Simulation summary

VASP (r2SCAN) run on GaP with 1×10¹⁵ cm⁻³ Mg at +0.43% strain finished: binding energy = 46.3 meV, rms radius = 2.44 nm, freeze-out temperature = 82.6 K
optB86b-vdW run on trigonal LiSbTeO6 (space group P312, no. 149) finished: magnetic moment = 0.00 μB/atom
r2SCAN+rVV10 run on orthorhombic CsYCdTe3 (space group Cmcm, no. 63) finished: density = 5.37 g/cm³, energy above competing phases = -20 meV/atom, cohesive energy = 3.64 eV/atom
r2SCAN+rVV10 run on LaHTe (space group P63/mmc) finished: density = 6.52 g/cm³, cohesive energy = 4.52 eV/atom
r2SCAN run on tetragonal BaHI (space group P4/nmm, no. 129) finished: formation energy = -1.45 eV/atom
Our DFT code (PBEsol) run on (1C + 3O + 2H)/Si(001) in geometry 781414 finished: energy from the start = -0.86 eV
PET-MAD run on (20-1) monoclinic VAs2 surface (space group C2/m, no. 12) finished: transition-state energy for splitting H2 by a learned potential, which relaxed the structures = 0.42 eV, adsorption energy of whole H2 by a learned potential, which relaxed the structures = -0.06 eV, energy of H2's fragments side by side by a learned potential, which relaxed the structures = 0.41 eV
r2SCAN run on cubic Sc6Cu16Al7 (space group Fm-3m, no. 225) finished: magnetic moment = 0.04 μB/atom
HSE06 run on orthorhombic KCuO2 (space group Cmcm, no. 63) finished: theoretical band gap = 2.98 eV
VASP (PBE-D3) run on CAN-structured AlPO4 molecular sieve under 5 bar at 350 K, 10% SF6/N2 feed gas finished: selectivity = 188
r2SCAN+rVV10 run on trigonal SrThI6 (space group P-31c, no. 163) finished: magnetic moment = 0.00 μB/atom
r2SCAN run on AgTaS3 (space group Cmcm) finished: density = 6.86 g/cm³, energy above competing phases = 0 meV/atom, cohesive energy = 4.74 eV/atom [experimental value: AgTaS3 (phase not stated): density 6.82 g/cm³ (orthorhombic, layered)]
Our DFT code (PBE) run on Al Σ5(210) with Ge and Ni finished: boundary energy = 0.028 J/m², segregation energy = -0.559 eV per solute, boundary expansion = 1.07 Å
r2SCAN+rVV10 run on monoclinic Pt2PbBi2Sb (space group Pm, no. 6) finished: magnetic moment = 0.00 μB/atom
r2SCAN run on tetragonal ReGa2Ge (space group P42nm, no. 102) finished: density = 9.08 g/cm³, energy above competing phases = 14 meV/atom, cohesive energy = 4.37 eV/atom
HSE06+D3 run on cubic TaICl (space group F-43m, no. 216) finished: theoretical band gap = 2.08 eV
Our DFT code (r2SCAN) run on 4H-SiC, doped with 10^20.5 cm⁻³ Al, grown at 2200 °C with anion share 1 finished: log10 of the holes per cm³ = 20.50, acceptor level = 0.160 eV, supersaturation = -0.153 eV
optB86b-vdW run on triclinic Rb2Na2In2O3 (space group P-1, no. 2) finished: volume = 22.9 Å³/atom
PBE run on Sc3Ir (space group Pm-3m), (110) surface finished: surface energy = 0.64 J/m2
PET-MAD (on structures that it relaxed, not DFT) run on (100) tetragonal La2MgGe2 surface (space group P4/mbm, no. 127) finished: barrier to splitting gaseous NH3 by a learned potential, which relaxed the structures = 0.00 eV, barrier to splitting adsorbed NH3 by a learned potential, which relaxed the structures = 0.58 eV
r2SCAN run on orthorhombic CaPdGa (space group Pnma, no. 62) finished: theoretical band gap = 0.00 eV
HSE06, with the vacuum from r2SCAN+rVV10 run on PbSnO3 (space group R-3), (0001) surface finished: ionisation energy by HSE06 = 5.53 eV, electron affinity by HSE06 = 1.41 eV
HSE06, with the vacuum from r2SCAN+rVV10 run on (001) tetragonal BeGa2As2I2 surface (space group P-421m, no. 113) finished: ionisation energy by HSE06 = 5.61 eV, electron affinity by HSE06 = 3.18 eV
HSE06 run on tetragonal Zn3BeTe4 (space group I-42m, no. 121) finished: theoretical least direct gap = 2.67 eV, density = 5.46 g/cm³